r2SCAN meta-GGA run on Ni2Co7 (space group P-31m) finished: bulk modulus = 217 GPa
r2SCAN+rVV10 run on monoclinic Cd3TeO6 finished: bulk modulus = 152 GPa
r2SCAN meta-GGA run on Sr3Pt2Cu (space group Pnma) finished: bulk modulus = 46 GPa
r2SCAN meta-GGA run on ZrSc5C4 (space group C2/m) finished: bulk modulus = 122 GPa
r2SCAN meta-GGA run on Pt4Co5 (space group I4/mmm) finished: bulk modulus = 227 GPa
r2SCAN+U run on ludwigite-type Ni2GaO5B finished: bulk modulus = 198 GPa
r2SCAN meta-GGA run on Ag4LiSb (space group Cmmm) finished: bulk modulus = 75 GPa
r2SCAN+U run on Li4Ti2V3O10 (space group P-1) finished: bulk modulus = 128 GPa
r2SCAN meta-GGA run on Ni21Lu2B6 (space group Fm-3m) finished: bulk modulus = 224 GPa
r2SCAN meta-GGA run on Cu2SeCl (space group I-42d) finished: bulk modulus = 58 GPa
r2SCAN meta-GGA run on CuMoTi2 (space group P4/mmm) finished: bulk modulus = 152 GPa
r2SCAN meta-GGA run on Ag2PtY3 (space group P4/mmm) finished: bulk modulus = 84 GPa
r2SCAN meta-GGA run on Pd4YSi2 (space group Pnma) finished: bulk modulus = 145 GPa
DFT (PBEsol) run on V2C (space group P-3m1) finished: bulk modulus = 235 GPa
r2SCAN meta-GGA run on NiTa2As (space group P2_1/m) finished: bulk modulus = 225 GPa
r2SCAN meta-GGA run on Mo2ScO6 (space group P4_2/mnm) finished: bulk modulus = 232 GPa
r2SCAN+rVV10 run on Al2InSb3 (space group Cc) finished: bulk modulus = 54 GPa
r2SCAN meta-GGA run on Y12Si5S28 (space group P1) finished: bulk modulus = 70 GPa
r2SCAN meta-GGA run on Sc31HfAg32 (space group Im-3m) finished: bulk modulus = 90 GPa
r2SCAN+rVV10 run on MoSi2-type ZnTi2 finished: bulk modulus = 125 GPa
r2SCAN meta-GGA run on Hg8Se7S (space group F-43m) finished: bulk modulus = 49 GPa
r2SCAN+rVV10 run on Ge2SiSe6 (space group C2/c) finished: bulk modulus = 23 GPa
r2SCAN+rVV10 run on MgC2S2O6F6 (space group R-3) finished: bulk modulus = 17 GPa
r2SCAN meta-GGA run on AuReNb6 (space group Pm-3) finished: bulk modulus = 213 GPa